First-principles data

| Compound | Space group | System | Theory | Remark | Result |
|---|---|---|---|---|---|
| wurtzite AlN | P63mc | vanadium (V, which isn't a vacancy) on Al's site, charge -1, spin 3/2, about C1 symmetry, nucleus: N with 3 Al at 1.83 to 1.85 Å and 1 V at 2.07 Å, 2.07 Å from the atom with the most spin | PBEsol on HSE06 geometries | - | isotropic ¹⁴N hfcc -2.05 MHz; ¹⁴N anisotropic hyperfine constant b (A∥ = a + 2b) -0.64 MHz; CQ(¹⁴N) 0.23 MHz; ∫(ρ↑ − ρ↓) dV over the atom's Voronoi cell 0.070 electrons |
| cubic yttrium oxide | Ia-3 | defect pair of N substituting for O and Ge substituting for Y, charge +1, spin 1/2, on the Y site with 6 O at a mean 2.28 Å, about C1 symmetry, nucleus: N with 1 Ge at 1.86 Å and 3 Y at 2.54 to 2.64 Å, part of the defect and with the most spin | DFT-HSE06 | - | isotropic ¹⁴N hfcc 22.5 MHz; ¹⁴N anisotropic hyperfine constant b (A∥ = a + 2b) 38.0 MHz; ∫(ρ↑ − ρ↓) dV over the atom's Voronoi cell 0.866 electrons; atomic s spin population ρs (PAW sphere) 0.019 electrons; p contribution to the site's PAW-sphere spin magnetisation 0.539 electrons |
| h-boron nitride | - | defect pair of C substituting for B and Be substituting for B, at the measured lattice, charge -1, spin 1/2, about Cs symmetry, nucleus: N with 1 C at 1.40 Å and 2 B at 1.44 to 1.46 Å, 1.4 Å from the atom with the most spin | PBEsol on HSE06 geometries | - | isotropic ¹⁴N hfcc -5.39 MHz; ¹⁴N anisotropic hyperfine constant b (A∥ = a + 2b) 0.60 MHz; CQ(¹⁴N) 1.81 MHz; ∫(ρ↑ − ρ↓) dV over the atom's Voronoi cell 0.021 electrons |
| disilicon dinitride oxide | Cmc2₁ | defect pair of P substituting for Si and P substituting for Si, charge +1, spin 1/2, about C1 symmetry, nucleus: N with 1 P at 1.67 Å and 2 Si at 1.75 Å, 1.67 Å from the atom with the most spin | r²SCAN on HSE06 geometries | this charge is never the stable one; in a test radical the isotropic part was over 25% off the all-electron value | isotropic ¹⁴N hfcc 31.6 MHz; ¹⁴N anisotropic hyperfine constant b (A∥ = a + 2b) 3.46 MHz |
| corundum (alumina) | - | defect pair of N substituting for O and Ca substituting for Al, charge -1, spin 1/2, about C1 symmetry, nucleus: N with 3 Al at 1.86 to 1.96 Å and 1 Ca at 2.31 Å, part of the defect and with the most spin | DFT-HSE06 | - | isotropic ¹⁴N hfcc 21.2 MHz; ¹⁴N anisotropic hyperfine constant b (A∥ = a + 2b) 39.4 MHz; CQ(¹⁴N) 6.08 MHz; electric field gradient asymmetry parameter 0.18; ∫(ρ↑ − ρ↓) dV over the atom's Voronoi cell 0.853 electrons; atomic s spin population ρs (PAW sphere) 0.019 electrons |
| wurtzite gallium nitride | - | defect pair of Sn substituting for Ga and Fe substituting for Ga, charge 0, spin 2, about Cs symmetry, nucleus: N with 2 Ga at 1.92 Å, 1 Sn at 2.00 Å and 1 Fe at 2.10 Å, 2.1 Å from the atom with the most spin | DFT-HSE06 | - | isotropic ¹⁴N hfcc 4.22 MHz; ¹⁴N anisotropic hyperfine constant b (A∥ = a + 2b) 0.59 MHz; CQ(¹⁴N) -1.66 MHz; electric field gradient asymmetry parameter 0.76; ∫(ρ↑ − ρ↓) dV over the atom's Voronoi cell 0.048 electrons; atomic s spin population ρs (PAW sphere) 0.005 electrons |
| monoclinic hafnium oxide | - | defect pair of a Li interstitial defect and N substituting for O, charge +1, spin 1/2, on the O site with 3 Hf at a mean 2.08 Å, about C1 symmetry, nucleus: N with 1 Li at 2.11 Å and 3 Hf at 2.14 to 2.22 Å, part of the defect and with the most spin | PBEsol on HSE06 geometries | this charge is never the stable one | isotropic ¹⁴N hfcc 15.1 MHz; ¹⁴N anisotropic hyperfine constant b (A∥ = a + 2b) 32.8 MHz; CQ(¹⁴N) 5.87 MHz; ∫(ρ↑ − ρ↓) dV over the atom's Voronoi cell 0.757 electrons |
| hafnon (hafnium silicate) | - | defect pair of P substituting for Si and N substituting for O, charge +1, spin 1/2, about Cs symmetry, nucleus: N with 1 P at 1.63 Å and 2 Hf at 2.24 to 2.32 Å, part of the defect and with the most spin | DD-PBE0 on HSE06 geometries | - | isotropic ¹⁴N hfcc 25.0 MHz; ¹⁴N anisotropic hyperfine constant b (A∥ = a + 2b) 38.9 MHz; CQ(¹⁴N) 5.45 MHz; ∫(ρ↑ − ρ↓) dV over the atom's Voronoi cell 0.844 electrons |
| beta-silicon nitride | P6₃/m | defect pair of B substituting for Si and Al substituting for Si, charge -1, spin 1/2, about Cs symmetry, nucleus: N with 1 B at 1.63 Å, 1 Si at 1.78 Å and 1 Al at 1.90 Å, with the most spin | DFT-HSE06 | - | isotropic ¹⁴N hfcc 29.6 MHz; ¹⁴N anisotropic hyperfine constant b (A∥ = a + 2b) 37.8 MHz; CQ(¹⁴N) 4.24 MHz; electric field gradient asymmetry parameter 0.59; ∫(ρ↑ − ρ↓) dV over the atom's Voronoi cell 0.776 electrons; atomic s spin population ρs (PAW sphere) 0.020 electrons |